Formula; System; Functional; Remark; Result
m-phase HfO2 (P21/c) with a titanium content of 3.12% of all cations; relaxed lattice parameters and positions (zero stress), one Hf31TiO64 SQS, no configurational averaging; HSE06; -; "mean static dielectric constant at fixed strain 17.7; lowest eigenvalue of the clamped static dielectric tensor 14.7; intermediate principal component of the static permittivity tensor (clamped) 18.1; largest principal static εr at constant strain 20.3"
P42/nmc tetragonal ZrO2, Zn on 3.12% of cation sites, compensating O vacancies on 1.56% of O sites; on a (111) polar-phase template at 0% epitaxial strain, in its own energetically favored orientation, one Zr31ZnO63 quasirandom configuration; r2SCAN; the same calculation in r2SCAN+rVV10 missed its lab check; "mean static dielectric constant at fixed strain 52.8; strain-clamped static relative permittivity normal to the film, c axis at about 55° to the normal 51.3; lowest eigenvalue of the clamped static dielectric tensor 18.9; intermediate principal component of the static permittivity tensor (clamped) 68.6; largest principal static εr at constant strain 71.0"
polar orthorhombic (Pca21) ZrO2 with La on 3.12% of the cation sites, Y on 3.12% of the cation sites and compensating vacancies on 1.56% of the O sites; stress-free, one quasi-random Zr30LaYO63 cell; r2SCAN; -; "mean static dielectric constant at fixed strain 26.3; static dielectric constant along the long a axis at fixed strain 22.5; low-frequency dielectric constant along [010], clamped cell 27.5; clamped static relative permittivity along the polar axis c 29.0"
tetragonal HfO2 in P42/nmc with W at 12.5% of the cation sites and cation vacancies at 6.25% of the cation sites for charge neutrality; relaxed lattice parameters and positions (zero stress), one Hf26W4O64 SQS, no configurational averaging; r2SCAN; "the same calculation in r2SCAN+rVV10 missed its lab check; the tetragonal cell is distorted, and is tetragonal only on average"; "mean static dielectric constant at fixed strain 27.6; lowest eigenvalue of the clamped static dielectric tensor 24.6; intermediate principal component of the static permittivity tensor (clamped) 27.9; largest principal static εr at constant strain 30.4"
m-phase Hf0.5Zr0.5O2 (P21/c) with a titanium content of 12.5% of all cations; on a (001) polar-phase template at +2% epitaxial strain, in its own energetically favored orientation, one Hf14Zr14Ti4O64 quasirandom configuration; LDA; not checked against measurements; "mean static dielectric constant at fixed strain 20.2; clamped static ε⊥ with the long axis and the twofold axis in-plane 23.7; average high-frequency dielectric constant ε∞ 5.39; lowest eigenvalue of the clamped static dielectric tensor 16.4; intermediate principal component of the static permittivity tensor (clamped) 20.6; largest principal static εr at constant strain 23.7"
monoclinic Hf0.5Zr0.5O2, space group P21/c; on a (111) polar-phase template at 0% epitaxial strain, in its own energetically favored orientation, one Hf16Zr16O64 quasirandom configuration; PBEsol; "not checked against measurements; the monoclinic phase is strongly distorted"; "mean static dielectric constant at fixed strain 25.2; εzz(0) at fixed strain, z along the film normal, long axis ≈55° and twofold axis ≈55° from z, z within its acute angle 22.1; average high-frequency dielectric constant ε∞ 5.11; lowest eigenvalue of the clamped static dielectric tensor 16.8; intermediate principal component of the static permittivity tensor (clamped) 24.0; largest principal static εr at constant strain 34.9"
rutile TiO2 with 1 Ca for Ti and 2 Ta for Ti in 8 formula units; lowest arrangement found, stress-free, space group Cm, the ideal rutile cell's axes a ≤ b, single domain at 0 K and fixed strain; r²SCAN+rVV10 with PBEsol's Born charges and ε∞; "this method missed its lab check; the cell is polar, so this may be a frozen ferroelectric's response; undoped rutile TiO2 comes out much too soft"; "average static dielectric constant 95.4; static k-value in the a direction 104; static dielectric tensor component εbb 104; c-axis static dielectric constant 78.6"
P42/nmc tetragonal ZrO2, Gd on 6.25% of cation sites, compensating O vacancies on 1.56% of O sites; on a (001) polar-phase template at 0% epitaxial strain, in its own energetically favored orientation, one Zr30Gd2O63 quasirandom configuration; r²SCAN+rVV10; this method missed its lab check; "mean static dielectric constant at fixed strain 47.0; ε⊥ at constant strain (4-fold axis in-plane) 61.3; lowest eigenvalue of the clamped static dielectric tensor 20.3; intermediate principal component of the static permittivity tensor (clamped) 54.1; largest principal static εr at constant strain 66.5"
La,Ti-codoped m-Hf0.5Zr0.5O2 (P21/c), 6.25% La and 3.12% Ti per cation site, compensating V_O on 1.56% of O sites; relaxed lattice parameters and positions (zero stress), one Zr15Hf14La2TiO63 SQS, no configurational averaging; r2SCAN; -; "mean static dielectric constant at fixed strain 20.1; lowest eigenvalue of the clamped static dielectric tensor 17.1; intermediate principal component of the static permittivity tensor (clamped) 20.8; largest principal static εr at constant strain 22.5"
P42/nmc tetragonal ZrO2, Nd on 18.8% of cation sites, compensating O vacancies on 4.69% of O sites; relaxed lattice parameters and positions (zero stress), one Zr26Nd6O61 SQS, no configurational averaging; HSE06; "the same calculation in r2SCAN+rVV10 missed its lab check; the tetragonal cell is distorted, and is tetragonal only on average; nearer to cubic than to tetragonal"; "mean static dielectric constant at fixed strain 31.7; lowest eigenvalue of the clamped static dielectric tensor 27.7; intermediate principal component of the static permittivity tensor (clamped) 30.8; largest principal static εr at constant strain 36.6"
P42/nmc tetragonal HfO2, Er on 18.8% of cation sites, compensating O vacancies on 4.69% of O sites; relaxed lattice parameters and positions (zero stress), one Hf26Er6O61 SQS, no configurational averaging; r2SCAN; "the same calculation in r2SCAN+rVV10 missed its lab check; the tetragonal cell is distorted, and is tetragonal only on average; the cell is held, and may deform if free; nearer to cubic than to tetragonal"; "mean static dielectric constant at fixed strain 29.3; lowest eigenvalue of the clamped static dielectric tensor 25.7; intermediate principal component of the static permittivity tensor (clamped) 27.1; largest principal static εr at constant strain 35.0"
P42/nmc tetragonal ZrO2, Ni on 9.38% of cation sites, compensating O vacancies on 4.69% of O sites; relaxed lattice parameters and positions (zero stress), one Zr29Ni3O61 SQS, no configurational averaging; r2SCAN; "the same calculation in r2SCAN+rVV10 missed its lab check; the tetragonal cell is distorted, and is tetragonal only on average"; "mean static dielectric constant at fixed strain 35.9; lowest eigenvalue of the clamped static dielectric tensor 26.0; intermediate principal component of the static permittivity tensor (clamped) 33.8; largest principal static εr at constant strain 47.8"
polar orthorhombic (Pca21) ZrO2 with Ni on 6.25% of the cation sites and compensating vacancies on 3.12% of the O sites; relaxed lattice parameters and positions (zero stress), one Zr30Ni2O62 SQS, no configurational averaging; PBEsol; -; "mean static dielectric constant at fixed strain 27.2; static dielectric constant along the long a axis at fixed strain 22.1; low-frequency dielectric constant along [010], clamped cell 27.5; clamped static relative permittivity along the polar axis c 31.9"
m-phase HfO2 (P21/c) with a titanium content of 6.25% of all cations; on a (001) polar-phase template at -1% epitaxial strain, in its own energetically favored orientation, one Hf30Ti2O64 quasirandom configuration; LDA; not checked against measurements; "mean static dielectric constant at fixed strain 18.0; static εzz at fixed strain, z along the film normal, the long axis along z and the twofold axis normal to z 14.9; average high-frequency dielectric constant ε∞ 5.16; lowest eigenvalue of the clamped static dielectric tensor 14.5; intermediate principal component of the static permittivity tensor (clamped) 19.2; largest principal static εr at constant strain 20.4"
polar o-ZrO2 co-doped on the cation sublattice with Lu (12.5%) and Nb (12.5%); relaxed lattice parameters and positions (zero stress), one Zr24Lu4Nb4O64 SQS, no configurational averaging; r2SCAN; -; "mean static dielectric constant at fixed strain 27.6; static dielectric constant along the long a axis at fixed strain 22.9; low-frequency dielectric constant along [010], clamped cell 30.0; clamped static relative permittivity along the polar axis c 29.8"
P42/nmc tetragonal HfO2, B on 6.25% of cation sites, compensating O vacancies on 1.56% of O sites; relaxed lattice parameters and positions (zero stress), one Hf30B2O63 SQS, no configurational averaging; LDA; "the same calculation in r2SCAN+rVV10 missed its lab check; the tetragonal cell is distorted, and is tetragonal only on average"; "mean static dielectric constant at fixed strain 28.6; lowest eigenvalue of the clamped static dielectric tensor 20.6; intermediate principal component of the static permittivity tensor (clamped) 28.4; largest principal static εr at constant strain 36.8"
monoclinic (P21/c) HfO2 with Ba on 3.12% of the cation sites and compensating vacancies on 1.56% of the O sites; clamped to the polar phase's (001) plane at -1% biaxial strain, in its own lowest orientation, one quasi-random Hf31BaO63 cell; PBEsol; not checked against measurements; "mean static dielectric constant at fixed strain 18.1; static εzz at fixed strain, z along the film normal, the long axis along z and the twofold axis normal to z 15.6; average high-frequency dielectric constant ε∞ 4.98; lowest eigenvalue of the clamped static dielectric tensor 15.1; intermediate principal component of the static permittivity tensor (clamped) 19.4; largest principal static εr at constant strain 19.7"
Ruddlesden-Popper Sr3Ti2O7; (001) film at -3% biaxial strain, space group Ccce, the ideal Ruddlesden-Popper cell's axes a ≤ b, single domain at 0 K and fixed strain; LDA; the same calculation in r2SCAN+rVV10 missed its lab check; "average static dielectric constant 47.8; out-of-plane ε(0) 35.0; static k-value in the a direction 54.2; static dielectric tensor component εbb 54.2; c-axis static dielectric constant 35.0"
monoclinic Hf0.5Zr0.5O2, space group P21/c, doped with neodymium (18.8% of cation sites) and containing 4.69% compensating oxygen vacancies; relaxed lattice parameters and positions (zero stress), one Hf13Zr13Nd6O61 SQS, no configurational averaging; HSE06; a more distorted form of the stress-free monoclinic phase is lower; "mean static dielectric constant at fixed strain 18.5; lowest eigenvalue of the clamped static dielectric tensor 16.4; intermediate principal component of the static permittivity tensor (clamped) 19.1; largest principal static εr at constant strain 20.1"
P42/nmc tetragonal Hf0.5Zr0.5O2, Ca on 6.25% of cation sites, compensating O vacancies on 3.12% of O sites; on a (111) polar-phase template at +2% epitaxial strain, in its own energetically favored orientation, one Hf15Zr15Ca2O62 quasirandom configuration; r2SCAN; "the same calculation in r2SCAN+rVV10 missed its lab check; the tetragonal cell is distorted, and is tetragonal only on average"; "mean static dielectric constant at fixed strain 31.4; strain-clamped static relative permittivity normal to the film, c axis at about 55° to the normal 26.9; lowest eigenvalue of the clamped static dielectric tensor 24.4; intermediate principal component of the static permittivity tensor (clamped) 30.2; largest principal static εr at constant strain 39.6"
HfO2 in space group Pca2₁ (No. 29); (111)-oriented film, -2% biaxial strain; LDA; not checked against measurements; "mean static dielectric constant at fixed strain 20.1; ε⊥ (static, normal to the film plane, fixed strain) 21.4; average high-frequency dielectric constant ε∞ 5.17; static dielectric constant along the long a axis at fixed strain 18.1; low-frequency dielectric constant along [010], clamped cell 22.0; clamped static relative permittivity along the polar axis c 20.3"
O-deficient t-Hf0.25Zr0.75O2 (P42/nmc) with 4.69% of O sites vacant and uncompensated; relaxed lattice parameters and positions (zero stress), one Zr24Hf8O61 SQS, no configurational averaging; r²SCAN+rVV10; this method missed its lab check; "mean static dielectric constant at fixed strain 53.2; lowest eigenvalue of the clamped static dielectric tensor 18.6; intermediate principal component of the static permittivity tensor (clamped) 69.3; largest principal static εr at constant strain 71.8"
(Ga, Cl) co-doped rutile TiO2 with 1 Ga replacing Ti and 1 Cl replacing O in 8 formula units; clamped single-domain crystal at 0 K, lowest-energy atomic arrangement found, optimized at zero stress, space group Cm, referred to ideal rutile axes a ≤ b; r²SCAN+rVV10 with PBEsol's Born charges and ε∞; "this method missed its lab check; the cell is polar, so this may be a frozen ferroelectric's response; undoped rutile TiO2 comes out much too soft"; "average static dielectric constant 74.5; static k-value in the a direction 71.1; static dielectric tensor component εbb 71.1; c-axis static dielectric constant 81.3"
gadolinium–gallium co-doped tetragonal ZrO2 (P42/nmc), on 3.12% and 3.12% of cation sites respectively, with 1.56% of O sites vacant as compensation; relaxed lattice parameters and positions (zero stress), one Zr30GdGaO63 SQS, no configurational averaging; PBEsol; the same calculation in r2SCAN+rVV10 missed its lab check; "mean static dielectric constant at fixed strain 43.8; lowest eigenvalue of the clamped static dielectric tensor 21.3; intermediate principal component of the static permittivity tensor (clamped) 53.2; largest principal static εr at constant strain 56.8"
monoclinic Hf0.5Zr0.5O2, space group P21/c, doped with gallium (6.25% of cation sites) and containing 1.56% compensating oxygen vacancies; on a (001) polar-phase template at +1% epitaxial strain, in its own energetically favored orientation, one Hf15Zr15Ga2O63 quasirandom configuration; LDA; not checked against measurements; "mean static dielectric constant at fixed strain 18.1; clamped static ε⊥ with the long axis and the twofold axis in-plane 20.8; average high-frequency dielectric constant ε∞ 5.06; lowest eigenvalue of the clamped static dielectric tensor 15.2; intermediate principal component of the static permittivity tensor (clamped) 18.4; largest principal static εr at constant strain 20.8"
polar orthorhombic (Pca21) ZrO2 with Lu on 12.5% of the cation sites and compensating vacancies on 3.12% of the O sites; relaxed lattice parameters and positions (zero stress), one Zr28Lu4O62 SQS, no configurational averaging; r²SCAN+rVV10; -; "mean static dielectric constant at fixed strain 29.7; static dielectric constant along the long a axis at fixed strain 22.3; low-frequency dielectric constant along [010], clamped cell 26.5; clamped static relative permittivity along the polar axis c 40.3"
perovskite SrTiO3 with 1 Sc for Ti and 1 interstitial H in 4 formula units; lowest arrangement found, stress-free, space group P1, pseudocubic axes a ≤ b ≤ c, single domain at 0 K and fixed strain; r²SCAN+rVV10 with PBEsol's Born charges and ε∞; "this method missed its lab check; functionals disagree over twofold along one direction; the cell is polar, so this may be a frozen ferroelectric's response; omits the quantum motion that keeps real SrTiO3 non-polar"; "average static dielectric constant 113; static k-value in the a direction 61.5; static dielectric tensor component εbb 245; c-axis static dielectric constant 33.9"
monoclinic (P21/c) HfO2 with Gd on 6.25% of the cation sites, Si on 3.12% of the cation sites and compensating vacancies on 1.56% of the O sites; stress-free, one quasi-random Hf29Gd2SiO63 cell; HSE06; -; "mean static dielectric constant at fixed strain 17.3; lowest eigenvalue of the clamped static dielectric tensor 14.8; intermediate principal component of the static permittivity tensor (clamped) 17.2; largest principal static εr at constant strain 19.8"
P42/nmc tetragonal Hf0.5Zr0.5O2, Ba on 3.12% of cation sites, compensating O vacancies on 1.56% of O sites; on a (111) polar-phase template at +2% epitaxial strain, in its own energetically favored orientation, one Zr16Hf15BaO63 quasirandom configuration; LDA; "the same calculation in r2SCAN+rVV10 missed its lab check; the tetragonal cell is distorted, and is tetragonal only on average"; "mean static dielectric constant at fixed strain 28.6; strain-clamped static relative permittivity normal to the film, c axis at about 55° to the normal 26.3; lowest eigenvalue of the clamped static dielectric tensor 24.1; intermediate principal component of the static permittivity tensor (clamped) 28.5; largest principal static εr at constant strain 33.1"
P42/nmc tetragonal HfO2, Gd on 12.5% of cation sites, compensating O vacancies on 3.12% of O sites; relaxed lattice parameters and positions (zero stress), one Hf28Gd4O62 SQS, no configurational averaging; HSE06; "the same calculation in r2SCAN+rVV10 missed its lab check; the tetragonal cell is distorted, and is tetragonal only on average; the cell is held, and may deform if free"; "mean static dielectric constant at fixed strain 29.3; lowest eigenvalue of the clamped static dielectric tensor 26.3; intermediate principal component of the static permittivity tensor (clamped) 27.3; largest principal static εr at constant strain 34.2"
polar orthorhombic (Pca21) ZrO2 with Nd on 6.25% of the cation sites and compensating vacancies on 1.56% of the O sites; relaxed lattice parameters and positions (zero stress), one Zr30Nd2O63 SQS, no configurational averaging; r²SCAN+rVV10; -; "mean static dielectric constant at fixed strain 25.8; static dielectric constant along the long a axis at fixed strain 21.8; low-frequency dielectric constant along [010], clamped cell 26.9; clamped static relative permittivity along the polar axis c 28.9"
polar orthorhombic (Pca21) Hf0.5Zr0.5O2 with La on 3.12% of the cation sites, Ga on 3.12% of the cation sites and compensating vacancies on 1.56% of the O sites; stress-free, one quasi-random Hf15Zr15LaGaO63 cell; PBEsol; -; "mean static dielectric constant at fixed strain 24.6; static dielectric constant along the long a axis at fixed strain 22.2; low-frequency dielectric constant along [010], clamped cell 25.9; clamped static relative permittivity along the polar axis c 25.6"